Computed values

- Si(111):H (1 H per top Si) after H → Cl exchange at 2.6 sites/nm², recoil ejection of SiCl from the surface, one run with SiCl recoiling as a unit at an initial 9.603 eV along the outward normal, bound to the surface by 3 Si–Si bonds, its Si starting 2.08 Å below the uppermost atom, 1.15 nm² supercell at 0 K: r2SCAN molecular dynamics restoring force on the SiCl group at t = 9.69 fs 3.41 eV/Å, restoring force on the SiCl group at t = 20.19 fs 4.85 eV/Å, restoring force on the SiCl group at t = 33.98 fs 3.90 eV/Å, restoring force on the SiCl group at t = 49.37 fs 2.17 eV/Å, restoring force on the SiCl group at t = 69.17 fs 1.82 eV/Å, restoring force on the SiCl group at t = 93.37 fs 0.69 eV/Å